[r2SCAN] Y2IrO6 (P2_1/c): bulk modulus = 68 GPa
[PBEsol] P2O5 (C2/c): bulk modulus = 165 GPa [lab value: P2O5 (amorphous): bulk modulus 24.8 GPa (293 K)]
[r2SCAN] LiAl3Si6 (Pmma): bulk modulus = 85 GPa
[r2SCAN] YMgAu4 (F-43m): bulk modulus = 116 GPa